Simulation summary

Calculations on gaseous i-C3F7I (name: heptafluoro-2-iodopropane) with PBE0-D3(BJ)//ωB97X-D3(BJ) yield a vertical ionization potential of 10.32 eV and an IP_ad of 10.13 eV.
With ωB97M-V//ωB97X-D3(BJ), we obtain for gaseous LaO(OH) (name: hydroxooxolanthanum) (remark: not checked against measurements) a vertical ionization potential of 8.40 eV, an IP_ad of 8.03 eV, an E(neutral) − E(anion) with both at the neutral equilibrium geometry of 0.56 eV, an adiabatic electron affinity of 0.54 eV and a vertical detachment energy of the anion of 0.67 eV.
Calculations on gaseous C6F14 (name: perfluorohexane) with B2GP-PLYP-D3(BJ)//ωB97X-D3(BJ) yield a vertical ionization potential of 12.42 eV and an IP_ad of 11.75 eV.
Calculations on gaseous AuBr (name: gold monobromide) with CCSD(T)//ωB97X-D3(BJ) (remark: not checked against measurements; includes a large, rough spin-orbit shift) yield a vertical ionization potential of 9.82 eV and an IP_ad of 9.82 eV.
With PBE0-D3(BJ)//ωB97X-D3(BJ), we obtain for gaseous IrCl(OH) (name: chloro(hydroxo)iridium) (remark: not checked against measurements; not a one-electron transition, so may not be a spectrum's first strong band) a vertical ionization potential of 9.48 eV.
With B2GP-PLYP-D3(BJ)//ωB97X-D3(BJ), we obtain for gaseous GeMeEt (name: ethyl(methyl)germanium) (remark: not checked against measurements) a vertical ionization potential of 8.09 eV, an IP_ad of 7.66 eV, an E(neutral) − E(anion) with both at the neutral equilibrium geometry of 0.43 eV, an adiabatic electron affinity of 0.55 eV and a vertical detachment energy of the anion of 0.58 eV.
With CCSD(T)//ωB97X-D3(BJ), we obtain for gaseous AlH(NH2)2 (name: diamidohydridoaluminium) a vertical ionization potential of 9.57 eV.
With r2SCAN-D4//ωB97X-D3(BJ), we obtain for gaseous Ta(NH2)3 (name: triamidotantalum) (remark: not checked against measurements) a vertical ionization potential of 5.61 eV and an IP_ad of 5.33 eV.
With B2GP-PLYP-D3(BJ)//ωB97X-D3(BJ), we obtain for gaseous W(C2H4)(CO)5 (name: pentacarbonyl(ethylene)tungsten) (remark: not checked against measurements) a vertical ionization potential of 8.07 eV and an IP_ad of 7.96 eV.
Calculations on gaseous ScH(vinyl)2 (name: hydridodivinylscandium) with ωB97M-V//ωB97X-D3(BJ) (remark: not checked against measurements) yield a vertical ionization potential of 9.32 eV, a first adiabatic ionization energy (cation relaxes to a rearranged structure) of 5.87 eV, an E(neutral) − E(anion) with both at the neutral equilibrium geometry of 0.09 eV, an AEA with rearrangement upon electron attachment of 0.44 eV and a vertical electron detachment energy of the rearranged anion of 0.81 eV.
With PBE0-D3(BJ)//ωB97X-D3(BJ), we obtain for gaseous InMe(hfac) (name: (hexafluoroacetylacetonato)(methyl)indium) (remark: not checked against measurements) a vertical ionization potential of 7.82 eV, an IP_ad of 6.67 eV, an E(neutral) − E(anion) with both at the neutral equilibrium geometry of 1.59 eV, an adiabatic electron affinity of 2.24 eV and a vertical detachment energy of the anion of 2.77 eV.
Calculations on gaseous InBr3(OMe2) (name: tribromo(dimethyl ether)indium) with r2SCAN-D4//ωB97X-D3(BJ) (remark: not checked against measurements) yield a vertical ionization potential of 9.50 eV, an IP_ad of 9.24 eV, an E(neutral) − E(anion) with both at the neutral equilibrium geometry of 0.50 eV, an electron affinity (adiabatic, anion in loosely held pieces) of 1.80 eV and an anion vertical detachment energy (anion consists of loosely bound fragments) of 3.47 eV.
Calculations on gaseous Mo(NtBu)H2 (name: (tert-butylimido)dihydridomolybdenum) with CCSD(T)//ωB97X-D3(BJ) (remark: not checked against measurements) yield a vertical ionization potential of 8.29 eV, an IP_ad of 6.71 eV, an E(neutral) − E(anion) with both at the neutral equilibrium geometry of 0.80 eV, an adiabatic electron affinity of 1.03 eV and a vertical detachment energy of the anion of 1.65 eV.
Calculations on gaseous C3F3 (name: trifluoropropargyl radical) with CCSD(T)//ωB97X-D3(BJ) (remark: not checked against measurements) yield a vertical ionization potential of 9.13 eV, an E(neutral) − E(anion) with both at the neutral equilibrium geometry of 1.11 eV and a vertical detachment energy of the anion of 2.96 eV.
Calculations on gaseous Ta(NEtMe) (name: (ethylmethylamido)tantalum) with B2GP-PLYP-D3(BJ)//ωB97X-D3(BJ) (remark: not checked against measurements; spin-contaminated; not a one-electron transition, so may not be a spectrum's first strong band) yield a vertical ionization potential of 6.50 eV.
With CCSD(T)//ωB97X-D3(BJ), we obtain for gaseous RuH (name: ruthenium monohydride) (remark: not checked against measurements; not a one-electron transition, so may not be a spectrum's first strong band) a vertical ionization potential of 8.16 eV.